First-principles data

When Ga$_3$Al$_2$AsN$_2$P$_2$ in Cm, #8 is calculated with DFT-PBEsol (remark: doubtful: the result may have an error that comes from the set-up or the analysis), the average first-shell bond length around the Ga site is 2.158 Å. When Ba$_2$Ga$_3$Al in Cm, #8 is calculated with DFT-PBEsol, the average first-shell bond length around the Ga site is 2.620 Å.